| compound | experiment | method | formation energy per atom [eV per atom] |
|---|---|---|---|
| cadmoselite (cadmium(II) selenide) | formation enthalpy -146.8 kJ/mol, or -0.7607 eV/atom (α, 298.15 K, Knudsen/torsion effusion) | OFR2 | -0.67 |